First-principles data

AlSBr [C2/m, monoclinic] | HSE06+D3 | shortest Al nearest-neighbor distance: 2.242 Å